Simulation summary

DFT-HSE06 run on TiTcPtAl (F4̄3m, No. 216) finished: computed band gap = 0.72 eV